DFT results

| Crystal | System | Method | Remark | Energy of the Ti interstitial or interstitialcy above the most stable state of Ti there [eV] |
|---|---|---|---|---|
| interphase-boundary diffusion of Ti along coincidence-matched Cu(111)/N-terminated WC-prototype TaN(0001) | matched at 4:3 surface cells, rotated by 30°, TaN strained by -0.6% and -0.6% | DFT (PBEsol) | the same calculation in r2SCAN missed its lab check; an idealized interface; may depend on the cell's width | 2.83 |